Simulation summary

In4GaPSb4 (R3m); DFT-HSE06; ΔEf: -0.2 eV per atom
Mo₃S₅Se (No. 156); r²SCAN+D3(BJ)-ATM; ΔEf: -1.0 eV per atom
Ca2Zn3O5 (R-3m); BLYP (remark: doubtful: it includes the strain energy of another functional's geometry); ΔEf: -2.1 eV per atom
ordered Al₂CS₀.₅Se₀.₅ (No. 82); DFT-r2SCAN; ΔEf: -0.7 eV per atom
Ti₄Mo₃Rh (No. 47); DFT-HSE06 (remark: doubtful: it includes the strain energy of another functional's geometry); ΔEf: -0.3 eV per atom
Cu₂MgSiSe₂Te₂ (No. 42); DFT-PBEsol; ΔEf: -0.4 eV per atom
PbSnSe2 (P4/nmm); PBEsol+SOC (remark: doubtful: it includes the strain energy of another functional's geometry); ΔEf: -0.5 eV per atom
BaCuAlSi2 (I-4m2); DFT-r2SCAN; ΔEf: -0.3 eV per atom
Mg4ZnCu3 (P4/mmm); DFT-HSE06 (remark: doubtful: it includes the strain energy of another functional's geometry); ΔEf: -0.1 eV per atom
CaPd₂Sn (No. 123); DFT-HSE06; ΔEf: -0.8 eV per atom
SrH₂PbO₂Br₂ (No. 8); DFT-HSE06; ΔEf: -1.6 eV per atom
Cs₃TlF₄ (No. 160); optB88-vdW; ΔEf: -2.8 eV per atom
MgZn5S2Se2Te2 (C2); DFT-HSE06; ΔEf: -0.9 eV per atom
TiAgZnAl (No. 47); DFT-PBEsol; ΔEf: -0.2 eV per atom
SiWCN (No. 156); MS2 (remark: doubtful: it includes the strain energy of another functional's geometry); ΔEf: 0.0 eV per atom
ZrMoSi₂ (No. 26); r²SCAN+rVV10; ΔEf: -0.5 eV per atom
CaSc2Pd3 (P4/mmm); DFT-HSE06; ΔEf: -1.0 eV per atom
YZnIn₅ (No. 123); DFT-r2SCAN; ΔEf: -0.3 eV per atom
BeH2 (I-42d); DFT-r2SCAN; ΔEf: -0.1 eV per atom [observed: BeH2 (phase not stated): formation enthalpy = -4.6 kcal/mol (298.15 K)]
In2Al2PAs3 (Cm); vdW-DF-cx; ΔEf: -0.3 eV per atom
tetragonal BaO₂; DFT (LDA); ΔEf: -2.3 eV per atom [observed: formation enthalpy = -2.18 eV/atom (tetragonal, 298 K)]
KSnP (No. 156); RPA@r²SCAN; ΔEf: -0.4 eV per atom
Na₂LiInCl₆ (No. 146); DFT-r2SCAN; ΔEf: -1.8 eV per atom
ordered Na₀.₅Rb₀.₅BiS₂ (No. 5); SG4 (remark: doubtful: it includes the strain energy of another functional's geometry); ΔEf: -0.6 eV per atom